formula; space group; method; result
MnFe3P4O16; Pc, No. 7; r2SCAN+U; "electrons per atom (filled shells, O 2p) 5.1; band centre from the valence band top (filled shells, O 2p) -3.19 eV"
Pt3Pd12Ni; P4/mmm, No. 123; DFT (r2SCAN); "resistivity times mean free path along worst axis 9.45 ×10⁻¹⁶ Ω m²; spin polarisation of current 7 %"